{"compound": "bare Mo(110)", "system": "surface Mo atom (bonded to 10 Mo, and to C of the adsorbate; 0.1 Å above the adsorbate-free surface's top heavy atom; one of 2 alike) beside reacted CO2 (split into O (on Mo) and CO (on Mo)), coverage 0.89 per nm²", "method": "r²SCAN on r²SCAN+rVV10 geometries", "remark": "other products may be lower", "ground-state Bader charge of Mo [e]": 0.29, "Bader charge on core-ionised Mo, counting the hole's positive charge [e]": -0.17, "initial-state Mo 3d5/2 CLS range over like atoms (max − min) [eV]": 0.09}